Simulation summary

Within DFT (PBEsol), ordered AlSb$_{0.75}$As$_{0.25}$ (space group P$\bar{4}$3m, #215) is found to have a ΔH$_f$ of -0.17 eV per atom.

Within DFT (PBEsol), Ba$_2$Ag$_2$PBi (space group P$\bar{6}$m2, #187) is found to have a ΔH$_f$ of -0.67 eV per atom.